formula & symmetry & system & method & remark & result \\
\hline
pristine ruthenium (0001) substrate & - & surface Ru atom (bonded to 9 Ru, and to C and Co of the adsorbate; level with the adsorbate-free surface's top heavy atom) beside intact adsorbed Co(CO)3(NO), coverage 0.99 per nm² & r2SCAN on r2SCAN+rVV10 geometries & partly dissociated, with a bond stretched by over 18% & Bader charge of Ru (ground state) 0.05 e; Bader charge of Ru (with the core hole, counting its charge) -0.26 e \\
molybdenum & Im$\bar{3}$m & decohesion at a (100) layer of ruthenium atoms substituting for molybdenum, 2.52 Ru per nm² or 1 per 4 primitive cells of the plane, neutral cell, cut between atomic planes 1.58 Å apart, with Ru on the relaxed surface after cleaving & r2SCAN meta-GGA & r2SCAN probably overstates the clean faces' magnetism & Bader charge of Ru -0.74 e; shortest Ru-Mo distance 2.565 Å; height of Ru above the outermost host atom -0.09 Å \\
trinickel silicide & Pm$\bar{3}$m & Ru diffusing interstitially & r2SCAN meta-GGA & - & Bader charge of Ru (at the transition state) -0.94 e; magnetic moment of Ru (at the transition state) 0 μB; relaxation volume (at the transition state) 26.2 Å³; shortest Ru-Ni distance (at the transition state) 2.18 Å; shortest Ru-Si distance (at the transition state) 2.23 Å \\